Simulation summary

Task: estimate the r²SCAN result for monazite-type SrSeO$_4$.
Answer: G 31 GPa and modulus of elasticity 79 GPa

Task: estimate the r²SCAN result for Dy$_2$O$_2$(CN$_2$) (P$\bar{3}$m1).
Answer: ε$_{elec}$ from r2SCAN 3.85

Q: What does r²SCAN give for WFeP (Pnma)?
A: The K$_0$ is 309 GPa.

Q: What does r²SCAN give for the (213) surface plane of Zr$_2$Zn intermetallic (I4/mmm)?
A: The WF is 3.77 eV.